DFT results

Compound  Symmetry  Theory  G$_{VRH}$ [GPa]  Young's modulus (Voigt–Reuss–Hill average) [GPa]  C$_{11}$ [GPa]  C$_{12}$ [GPa]  C$_{13}$ [GPa]  C$_{33}$ [GPa]
AgCuAl  P3m1  MACE-MPA-0 (machine-learned potential)  33.99  90.98  135.3  71.78  63.12  182.4
Zn$_{2}$PBr  P3m1  PBE+D3(BJ)  14.64  38.85  94.49  48.17  10.22  47.16